Computed values

Crystal, Case, Theory, Remark, Result
As vacancy in the interfacial region of pseudomorphic In₀.₅Al₀.₅As on In₀.₅Ga₀.₅As(001), "2.2 Å from interface 1 on the In₀.₅Al₀.₅As side, at a site with 2 Al and 2 In nearest neighbours", HSE06, one site in one model; one charge is only metastable; this method missed its lab check, "position of the vertical +1 → 0 level above the top of the valence band of In₀.₅Ga₀.₅As 1.21 eV; structural relaxation energy after vertical charging, q = +1 to q = 0 0.38 eV; position of the vertical 0 → +1 level above the top of the valence band of In₀.₅Ga₀.₅As 0.44 eV; structural relaxation energy after vertical charging, q = 0 to q = +1 0.40 eV; configuration coordinate displacement ΔQ for the +1/0 transition 6.2 amu^½ Å"
P vacancy near the pseudomorphic In₀.₅Ga₀.₅As/InP(001) interface, "in InP, 8.2 Å from interface 1, bonded to 4 In atoms", HSE06, one site in one model; a metastable level; this method missed its lab check; includes rebonding, "position of the vertical 0 → -1 level above the top of the valence band of In₀.₅Ga₀.₅As 1.03 eV; structural relaxation energy after vertical charging, q = 0 to q = -1 0.54 eV; position of the vertical -1 → 0 level above the top of the valence band of In₀.₅Ga₀.₅As 0.08 eV; structural relaxation energy after vertical charging, q = -1 to q = 0 0.41 eV; configuration coordinate displacement ΔQ for the 0/-1 transition 14.0 amu^½ Å"
indium vacancy near the interface between Al₂O₃ and As-terminated In₀.₅Ga₀.₅As(001), "d = 2.3 Å from interface 2 into In₀.₅Ga₀.₅As, bottom As-terminated (001) face of In₀.₅Ga₀.₅As facing Al₂O₃, 4-fold As coordination", HSE06, one site in one model; a metastable level; the defect moves or rebonds away from this site; includes a wider rearrangement of the stack; this method missed its lab check; includes rebonding, "position of the vertical -2 → -1 level above the top of the valence band of In₀.₅Ga₀.₅As 0.14 eV; structural relaxation energy after vertical charging, q = -2 to q = -1 0.30 eV; configuration coordinate displacement ΔQ for the -1/-2 transition 29.4 amu^½ Å"